Calculated properties

1. am-InGaZnO4, O atom (neighbours Ga at 1.89 Å (which has 4 O), Zn at 2.11 Å (5 O), In at 2.15 Å (5 O), In at 2.54 Å (6 O); 2.41 Å from the defect) at interstitial H (charge -1; as H on metal; nearest metals Zn at 1.8 Å, Ga at 1.8 Å, In at 2.1 Å, In at 2.7 Å and Zn at 3.1 Å): LAK ΔSCF on r2SCAN geometries (remark: not checked against measurements; a learned potential made the glass; usually not the lowest form at this charge; without the cell's charged background, about 0.2 eV higher per unit of positive charge) ΔBE(O 1s) relative to the O mean in the defect-free film -0.77 eV